Computed values

transition-state theory on optB88-vdW//r2SCAN+rVV10 (no better than guessing on published processes) predicts that the initial uptake of bis(ethylbenzene)molybdenum after the inhibitor acetylacetone (enol) (100 Pa; a layer with a one-molecule gap in each cell wherever it stays) on bare W(110) vs. amorphous Si3N4, NH2 and NH densities 4.3 and 4.3 nm⁻² (precursor at 10 Pa) (remark: r2SCAN+rVV10 missed its lab check on sticking probabilities; first steps on ideal surfaces, not a film's selectivity; one patch of a glass that a learned potential made; the slab has a lower form; this approach missed its lab check on selectivity; uptake on Si3N4 is rough) has a lg of the substrate-to-substrate uptake rate ratio, W(110) divided by Si3N4, T = 150 °C of 9.3, a lg of the substrate-to-substrate uptake rate ratio, W(110) divided by Si3N4, T = 250 °C of 8.9 and a lg of the substrate-to-substrate uptake rate ratio, W(110) divided by Si3N4, T = 350 °C of 8.5.